a single Mo adatom on one layer of pseudomorphic Ag on W(110) by transition-state theory on RPBE with r2SCAN+rVV10's prefactor (remark: not checked against measurements; the clean slab's structure differs between functionals; the added element's arrangement is assumed) → rate per path of hopping in the easiest direction (25 °C) 2.2e+09 s⁻¹, rate per path of hopping in the easiest direction (100 °C) 8.4e+09 s⁻¹, rate per path of hopping in the easiest direction (250 °C) 3.8e+10 s⁻¹
bare Ru(0001) vs. a-HfO₂ (6.7 OH/nm²), initial uptake of tetrakis(tert-butoxo)hafnium with no inhibitor, precursor at 10 Pa by transition-state theory on rev-vdW-DF2//r2SCAN+rVV10 (no better than guessing on published processes) (remark: this method missed its lab check on sticking probabilities; first steps on ideal surfaces, not a film's selectivity; one patch of a glass that a learned potential made; this approach missed its lab check on selectivity; uptake on Ru(0001) may be too high) → log10 of the uptake rate on Ru(0001) over that on HfO2 (150 °C) 0.0, log10 of the uptake rate on Ru(0001) over that on HfO2 (250 °C) 0.0, log10 of the uptake rate on Ru(0001) over that on HfO2 (350 °C) 0.3
gas-phase dissociative ionization e⁻ + SiF3(NEt2) → SiF3 + NEt2⁺ (rearranged) + 2 e⁻ by PBE0-D3(BJ)//ωB97X-D3(BJ) (remark: not checked against measurements) → thermochemical threshold energy at 0 K 9.46 eV
amorphous In₂O₃, In atom (bonded to 6 O; 3.81 Å from the defect) at an O vacancy holding one H (charge -1; as H on metal; the missing O was bonded to 3 In; nearest metals In at 2.1 Å, In at 2.4 Å, In at 2.5 Å, In at 3.2 Å and In at 3.6 Å) by r2SCAN meta-GGA (remark: such values missed their lab check, which had only other elements; a learned potential made the glass; it may ionize in a larger cell; metals trap two of the electrons, and in HSE06 such forms are almost never as stable as charge +1; includes a lasting rearrangement of the glass; the sign means little, as η is near 1) → quadrupole coupling C_Q of ¹¹⁵In -65 MHz, field-gradient asymmetry η 0.90
gas-phase dissociation GeH3Et → GeH2Et + H by PBE0-D3(BJ)//ωB97X-D3(BJ) (remark: not checked against measurements) → bond dissociation energy at 0 K 3.46 eV
gaseous Ga(acac), name: (acetylacetonato)gallium by ωB97X-D3(BJ) → Ga-O distance (center to ligand) 2.028 Å, O-Ga-O angle 86 degrees
single Zr atom on unsupported graphene with a six-carbon pore, one hexagon in size, whose 6 pore-edge atoms are substituted by N by RPBE on r2SCAN+rVV10 geometries (remark: the same calculation in r2SCAN+rVV10 missed its lab check) → binding energy (at its deepest site, against the free atom, positive if bound) 7.59 eV, energy relative to an adatom on the pristine sheet (at its deepest site) -6.20 eV
Al₂Y [Fd3̄m] by HSE06 hybrid DFT (remark: not checked against measurements) → product ρλ of resistivity and mean free path (constant mean free path) 18.2 ×10⁻¹⁶ Ω m²
HfO₂ (polar orthorhombic Pca2₁) doped with Sr on 3.12% of the cation sublattice and charge-balanced by vacancies on 1.56% of O sites, (001) film at -3% biaxial strain, one quasi-random Hf31SrO63 cell, single domain, axis 1 the long one and 3 along the polarization as counted from fluorite by r2SCAN meta-GGA (remark: not checked against measurements) → piezoelectric constant e31 -0.70 C/m², piezoelectric constant e32 -1.66 C/m², piezoelectric constant e15 0.00 C/m², piezoelectric constant e24 0.73 C/m²
amorphous In-Ga-O with In:Ga = 1:2, O atom (bonded to 3 Ga; 3.86 Å from the defect) (the higher in shift of 2 such) at interstitial H (charge -1; as H on metal; nearest metals Ga at 1.5 Å, In at 3.0 Å, In at 3.0 Å, Ga at 3.1 Å and Ga at 3.2 Å) by r2SCAN meta-GGA (remark: not checked against measurements; a learned potential made the glass; usually not the lowest form at this charge; without the cell's charged background, about 0.2 eV higher per unit of positive charge; with the core hole its sign may differ) → initial-state O 1s binding-energy shift (relative to its element's mean in the defect-free film) 0.62 eV, initial-state O 1s binding-energy shift (relative to the same atom without the defect) 0.01 eV
ScSi [Cmcm], Sc on Si's site by RPBE + dilute-defect thermodynamics (remark: not checked against measurements) → effective formation energy at low temperature (stoichiometric crystal) 3.93 eV
CaSi2 [R-3m], randomly placed Si vacancies, 6.1 per 100 lattice sites, or 9% of the Si sites, atoms at rest, averaged over directions by LDA + Kubo-Greenwood on PBEsol geometries (remark: not checked against measurements; over 15% unsure, as the sampled cells differ; the true value may be far higher, owing to localization; functionals differ widely on it) → residual resistivity 304 μΩ cm, residual resistivity per defect concentration 50 μΩ cm per % of sites
CoSi₂ (cobalt disilicide) [Fm3̄m], free-standing (111) nanofilm (thickness 1.84 nm), 18 atomic layers, both faces Si-terminated and cut 0.77 Å above the next Co layer, 300 K, current along [1-21] by PBEsol on rescaled r2SCAN geometries (remark: not checked against measurements) → ballistic conductance per width (Fermi level shifted by -0.2 eV) 19.3 G₀/nm, ballistic conductance per width (Fermi level shifted by -0.1 eV) 19.7 G₀/nm, ballistic conductance per width (Fermi level shifted by +0.1 eV) 17.9 G₀/nm, ballistic conductance per width (Fermi level shifted by +0.2 eV) 15.0 G₀/nm
dissociation H₂SO₄ ⇌ HSO₄⁻ + H⁺ in water, ligand, in any protonation state: sulfate by DLPNO-CCSD(T)/CBS//B3LYP-D4 plus ωB97M-V/SMD solvation with no outer waters and a literature proton hydration energy (remark: the same calculation in ωB97M-V/SMD missed its lab check; the method's mean absolute error on like measurements is 3.2 log units) → pKa at 25 °C -8.8
wurtzite GaN with compensating vacancies on 2.08% of the cation sites and compensating vacancies on 2.08% of the N sites, stress-free, Ga47N47 cell, single domain by DFT-LDA (remark: not checked against measurements; the gap is narrow, which makes responses unsure) → piezoelectric constant e33 0.77 C/m², piezoelectric constant e31 -0.52 C/m², piezoelectric constant e15 -0.33 C/m², piezoelectric constant e31,f of a clamped film -0.72 C/m²
Y single atom on suspended monolayer h-BN with a single V_N defect by HSE06+rVV10 on r2SCAN+rVV10 geometries (remark: not checked against measurements; a lower path may be missing; assumes that the spin changes freely) → barrier to pass through the sheet from where it lands (from above) 3.55 eV, barrier to pass through the sheet from where it lands (from below) 3.55 eV
gas-phase dissociation Ru(allyl)Cl(CO)2 → Ru(allyl)Cl(CO) + CO by ωB97M-V//ωB97X-D3(BJ) (remark: not checked against measurements) → bond dissociation energy at 0 K 1.09 eV
polar orthorhombic (Pca21) ZrO₂ with Ga on 6.25% of the cation sites and Nb on 6.25% of the cation sites, stress-free, one quasi-random Zr28Ga2Nb2O64 cell, lowest unconstrained path found for polarization reversal in 32 formula units by r2SCAN+rVV10 → volume per cation site (at the transition state) 33.79 Å³, computed band gap (at the transition state) 3.74 eV
dissociative attachment process e + NH₂Br → Br + NH₂⁻ in the gas phase by PBE0-D3(BJ)//ωB97X-D3(BJ) (remark: not checked against measurements) → thermochemical threshold energy at 0 K 1.59 eV
gas-phase reaction e + CoF(OH) → Co(OH) + F⁺ + 2e by CCSD(T)//ωB97X-D3(BJ) (remark: not checked against measurements) → thermochemical threshold energy at 0 K 22.82 eV
Si (elemental silicon) [Fd3̄m], periodically ordered alloy containing 1 Sn_Si per 8 Si lattice sites, neutral Si7Sn cell of symmetry P-43m, in tension along [111], other stresses relaxed by RPBE → true tensile stress (at 15% tensile strain) 15.0 GPa, true tensile stress (at 17.5% tensile strain) 15.3 GPa, true tensile stress (at 20% tensile strain) 14.9 GPa
Cu (copper) [Fm3̄m], [011] step on the (100) surface, unreconstructed, one layer high, from the vicinal (7 -1 1) surface with terraces 8.8 Å wide by RPBE on rescaled PBEsol geometries (remark: rough, as it depends on the slab's thickness; such dipoles came out smaller than the few measured ones) → step dipole moment per period (positive if it lowers the work function) 0.035 D
gaseous FeI2, name: iron diiodide by PBE0-D3(BJ)//ωB97X-D3(BJ) (remark: not checked against measurements; a ground state's spin is unsure) → adiabatic ionization energy 9.12 eV
a-HfO₂ (6.7 OH/nm²), HfCl4 adsorbed on a full inhibitor layer of acetylacetone (enol) (bound by Hacac + OH* → C5H7O2* + H2O; 3.3 per nm²), 1.19 nm² cell by transition-state theory on r2SCAN+rVV10 (remark: not checked against measurements; one patch of a glass that a learned potential made; the adsorbed precursor has a lower state, perhaps behind a barrier; with estimated vibrations) → log10 of the rate constant of molecular desorption in s⁻¹ (150 °C) 12.8
amorphous In-Ga-Zn oxide (In:Ga:Zn = 1:1:4), O atom (neighbours Zn at 1.94 Å (which has 4 O), Zn at 1.94 Å (4 O), Zn at 1.94 Å (4 O), Zn at 2.27 Å (5 O)), defect-free, quenched sample 3, 1 eV broadening, energy scale calibrated to ZnO's measured peak by LAK with a full core hole on r2SCAN geometries (remark: not checked against measurements; a learned potential made the glass) → peak cross-section of the O K-edge absorption (1st of 2 peaks) 0.78 Mb, peak cross-section of the O K-edge absorption (2nd of 2 peaks) 0.87 Mb
reaction Ru(PhEt)(chd)* + O* → Ru(chd)* + cyclo[C(CH2CH3)(O)CHCHCHCHCH]* on Ru(0001) precovered with 7.5 O per nm², 1.59 nm² cell, PhEt: ethylbenzene, chd: 1,3-cyclohexadiene by harmonic transition-state theory on optB88-vdW//rev-vdW-DF2 (remark: the same calculation in rev-vdW-DF2 missed its lab check on clean surfaces' barriers; only an estimate, as no saddle converged; may be too fast, as any rise to the separated fragments isn't counted) → log10 of the forward rate constant in s⁻¹ (200 °C, per site at unit coverages) -5.8, log10 of the forward rate constant in s⁻¹ (300 °C, per site at unit coverages) -2.5, log10 of the forward rate constant in s⁻¹ (400 °C, per site at unit coverages) -0.2
a-InGaZnO₄ (cooling rate 270 K/ps), O atom (bonded to 2 In and 1 Ga; 2.55 Å from the defect) at an O vacancy holding one H (charge +1; as H on metal; the missing O was bonded to 2 In and 2 Ga; nearest metals Ga at 1.9 Å, In at 2.2 Å, Ga at 2.6 Å, In at 2.8 Å and In at 3.5 Å) by r2SCAN meta-GGA (remark: not checked against measurements; a learned potential made the glass; without the cell's charged background, about 0.2 eV higher per unit of positive charge; with the core hole its sign may differ) → initial-state O 1s binding-energy shift (relative to its element's mean in the defect-free film) -0.24 eV, initial-state O 1s binding-energy shift (relative to the same atom without the defect) -0.20 eV
CH₃NH on the Co/Si-terminated (100) surface of CoSi by rev-vdW-DF2 → net Bader charge on the adsorbate -0.64 e, work function change on adsorption (one adsorbate per 1.17 nm²) -0.49 eV, highest harmonic wavenumber of the adsorbate 3360 cm-1
HfAl [Cmcm], point defect V_Hf by r2SCAN meta-GGA (remark: this method missed its lab check on diffusion in compounds; uses lower magnetic states in which it wasn't relaxed) → migration barrier (along a) 1.82 eV, activation energy of diffusion, formation plus migration (along a, stoichiometric crystal at 300 °C) 4.84 eV, migration barrier (along c) 1.82 eV, activation energy of diffusion, formation plus migration (along c, stoichiometric crystal at 300 °C) 4.84 eV
gas-phase reaction InHI2 → InI2 + H by ωB97M(2)//PBE0-D3(BJ) (remark: not checked against measurements) → bond dissociation enthalpy at 298 K 269.4 kJ/mol
gaseous SOF, name: fluorooxosulfur by binary-encounter-Bethe (BEB) theory on Hartree-Fock orbitals with an ωB97M-V threshold (remark: not checked against measurements) → total electron-impact ionization cross section at 100 eV 4.88 Å², total electron-impact ionization cross section at 200 eV 4.27 Å², total electron-impact ionization cross section at 500 eV 2.70 Å², total electron-impact ionization cross section at 1000 eV 1.69 Å²
monoclinic (P21/c) HfO2 with Nd on 6.25% of the cation sites and compensating vacancies on 1.56% of the O sites, stress-free, one quasi-random Hf30Nd2O63 cell by DFT (PBEsol) (remark: not checked against measurements) → energy relative to the polar Pca21 phase -37.8 meV per formula unit